formula, symmetry, system, functional, remark, result
rhombohedral Sb, R-3m, shear strain of +3% between the [11-20] and [0001] directions, rev-vdW-DF2, -, E_strained − E_unstrained 2.818 meV per atom; shear stress τ 1.007 GPa
MnFeCo4Ga2, R3m, +3.6% biaxial strain in the (11-20) plane, MACE-MPA-0 (machine-learned potential), -, E_strained − E_unstrained 30.63 meV per atom; average of the two in-plane principal stresses (tension taken as positive) 10.52 GPa
Pt5ScSb, P4/mmm, under uniaxial strain of +3.6% in the [100] direction, PET-OMat-S (machine-learned potential), -, E_strained − E_unstrained 9.886 meV per atom; longitudinal stress in uniaxial tension (+) or compression (−) 5.031 GPa
Al3Zr5, I4/mcm, under uniaxial strain of -2.25% in the [001] direction, EAM (force field), -, E_strained − E_unstrained 4.004 meV per atom; longitudinal stress in uniaxial tension (+) or compression (−) -2.687 GPa
In4NPSb2, R3m, -3% biaxial strain in the (0001) plane, MACE-MPA-0 (machine-learned potential), -, E_strained − E_unstrained 12.32 meV per atom; average of the two in-plane principal stresses (tension taken as positive) -2.278 GPa
ordered MgZr0.5Ti0.5O3, R3, "(11-20) biaxial strain, ε = -1.2%", r²SCAN, -, E_strained − E_unstrained 3.336 meV per atom; average of the two in-plane principal stresses (tension taken as positive) -3.876 GPa
Pt6Sr2Si, C2/m, under uniaxial strain of +1.5% in the [100] direction, MACE-MPA-0 (machine-learned potential), -, E_strained − E_unstrained 1.692 meV per atom; longitudinal stress in uniaxial tension (+) or compression (−) 1.888 GPa
TiNbCu4Al2, P4/mmm, +2% biaxial strain in the (001) plane, PET-OMat-S (machine-learned potential), -, E_strained − E_unstrained 4.147 meV per atom; average of the two in-plane principal stresses (tension taken as positive) 2.380 GPa
Co9WVTi, R3m, "(11-20) biaxial strain, ε = -2.4%", r²SCAN, doubtful, E_strained − E_unstrained 22.00 meV per atom
USi3, Pm-3m, "(001) biaxial strain, ε = +1.5%", PET-OMat-S (machine-learned potential), -, E_strained − E_unstrained 4.765 meV per atom; average of the two in-plane principal stresses (tension taken as positive) 3.057 GPa
In6S7, P2_1/m, "uniaxial ε_[010] = +1.6%, ε_⊥ = 0", PBEsol, -, E_strained − E_unstrained 1.519 meV per atom; longitudinal stress in uniaxial tension (+) or compression (−) 1.407 GPa
Ga4In3BSb8, P3m1, under uniaxial strain of -1.2% in the [11-20] direction, PET-MAD-S 1.6 (machine-learned potential), -, E_strained − E_unstrained 0.932 meV per atom; longitudinal stress in uniaxial tension (+) or compression (−) -0.827 GPa
ordered W0.75Mo0.25O3, Pmmm, "(010) biaxial strain, ε = +0.8%", PBEsol, -, E_strained − E_unstrained 2.189 meV per atom; average of the two in-plane principal stresses (tension taken as positive) 3.425 GPa
Ag3LaSb2, P-3m1, shear strain of +2.25% between the [1-100] and [11-20] directions, SevenNet-l3i5 (machine-learned potential), -, E_strained − E_unstrained 0.473 meV per atom; shear stress τ 0.279 GPa
rock-salt TaC, -, under uniaxial strain of -0.8% in the [110] direction, MACE-MPA-0 (machine-learned potential), -, E_strained − E_unstrained 1.144 meV per atom; longitudinal stress in uniaxial tension (+) or compression (−) -4.124 GPa
CoNi3Si8, Cmmm, +2.25% biaxial strain in the (010) plane, r²SCAN, doubtful, E_strained − E_unstrained 8.154 meV per atom
Li2CdSiTe4, I-42m, -2.25% uniaxial strain along [001], PET-OMat-S (machine-learned potential), -, E_strained − E_unstrained 1.324 meV per atom; longitudinal stress in uniaxial tension (+) or compression (−) -0.588 GPa
PbGe7SeTe7, Cm, "-4.5% uniaxial strain along [100], other dimensions held", PBEsol, -, E_strained − E_unstrained 10.30 meV per atom; longitudinal stress in uniaxial tension (+) or compression (−) -2.843 GPa
TaGaSrO5, C2/c, under uniaxial strain of +1.5% in the [010] direction, PET-OMat-S (machine-learned potential), -, E_strained − E_unstrained 1.889 meV per atom; longitudinal stress in uniaxial tension (+) or compression (−) 2.874 GPa
quaternary Heusler CoFeCrGe, F-43m, "(001) biaxial strain, ε = -1.6%", MACE-MPA-0 (machine-learned potential), -, E_strained − E_unstrained 0.956 meV per atom; average of the two in-plane principal stresses (tension taken as positive) -0.491 GPa
Cu2Al2Rh, P4/m, "(001) biaxial strain, ε_∥ = -1.5%, ε_⊥ = 0", PET-MAD-S 1.6 (machine-learned potential), doubtful: it relaxed to a cell whose proportions differ from the given one's by over 8%, E_strained − E_unstrained 6.245 meV per atom; average of the two in-plane principal stresses (tension taken as positive) -5.420 GPa
Ga7AlSe5S3, P3m1, "+2.25% biaxial strain in the (0001) plane, other dimensions held", rev-vdW-DF2, -, E_strained − E_unstrained 7.712 meV per atom; average of the two in-plane principal stresses (tension taken as positive) 2.457 GPa
ordered Hf0.5Zr0.25Ti0.25N, C2/m, under uniaxial strain of +1% in the [100] direction, MACE-MPA-0 (machine-learned potential), -, E_strained − E_unstrained 1.082 meV per atom; longitudinal stress in uniaxial tension (+) or compression (−) 3.052 GPa
B-Ta2O5, C2/c, -1% biaxial strain in the (100) plane, CHGNet 0.3.0 (machine-learned potential), -, E_strained − E_unstrained 1.659 meV per atom; average of the two in-plane principal stresses (tension taken as positive) -2.200 GPa